Calculated properties

CaCu4La (Imm2) was studied in HISS, where its atomic volume equals 20.2 Å³/atom.

Si6TaTiV (Fmm2) was studied in DFT (PBEsol), where its resistivity ρ at 300 K equals 22.2 μΩ-cm.

HfPdZr2 (P4/mmm) was studied in DFT (PBEsol) (remark: without LO-TO splitting), where its highest optical phonon frequency at Γ equals 188 1/cm.

Within DFT (PBEsol), OsSb4 (C2221) is found to have a S-wave velocity of the polycrystalline material of 2.425 km/s and a Debye temperature Θ_D from the average sound velocity of 273.8 K.

Bi2Ca2O7 (P-1) was studied in r2SCAN meta-GGA, where its E_f equals -1.72 eV atom⁻¹.

Within r2SCAN meta-GGA, Cd2S3TeZn2 (R3m) (-2% biaxial strain parallel to (0001)) is found to have a strain along the (0001) plane normal of 1.374 %.

Bi4CdGa4Te (R3m) was studied in DFT (PBEsol) (remark: without LO-TO splitting), where its highest optical phonon frequency at Γ equals 191 1/cm.

As2CaNi2Sc (P-3m1) (lattice fixed to that of CaYNi2As2) was studied in MS2, where its theoretical VBM–CBM gap equals 0.00 eV.